compound  space group  theory  result
Mg4Ni5Sn6  R3m  r²SCAN  states at Fermi level with spin-orbit coupling 0.46 per eV per atom
RhIrAl2  Fm-3m  r²SCAN  states at Fermi level with spin-orbit coupling 0.30 per eV per atom; cohesive energy with spin-orbit coupling 5.80 eV/atom
Hf4CoGa  I422  r²SCAN  states at Fermi level with spin-orbit coupling 0.77 per eV per atom
Sc6MnSn2  P-62m  r²SCAN  states at Fermi level with spin-orbit coupling 0.71 per eV per atom
Sr2Pt5Au5  Pmmm  r²SCAN  states at Fermi level with spin-orbit coupling 0.42 per eV per atom
HfPd2Zn  Fm-3m  r²SCAN  states at Fermi level with spin-orbit coupling 0.49 per eV per atom
SrAuSn3  I4mm  r²SCAN  states at Fermi level with spin-orbit coupling 0.26 per eV per atom
Mn2Pd5Pt  Pbam  r²SCAN  states at Fermi level with spin-orbit coupling 0.85 per eV per atom
BaHg3Sb  I4mm  r²SCAN+rVV10  states at Fermi level with spin-orbit coupling 0.19 per eV per atom
LiNiUSe3  P21/m  r²SCAN  states at Fermi level with spin-orbit coupling 0.45 per eV per atom
ScPt8  I4/mmm  r²SCAN  states at Fermi level with spin-orbit coupling 1.06 per eV per atom; cohesive energy with spin-orbit coupling 5.52 eV/atom
Zr2Au3  I4/mmm  r²SCAN  states at Fermi level with spin-orbit coupling 0.63 per eV per atom
Bi2NiOsO8  P-1  r²SCAN+U  states at Fermi level with spin-orbit coupling 0.02 per eV per atom
Sr2IrPt3Al4  P-4m2  r²SCAN  states at Fermi level with spin-orbit coupling 0.39 per eV per atom
Am2O2Br  C2/m  r²SCAN  states at Fermi level with spin-orbit coupling 0.92 per eV per atom
YbPt2Si  Pnma  r²SCAN  states at Fermi level with spin-orbit coupling 1.53 per eV per atom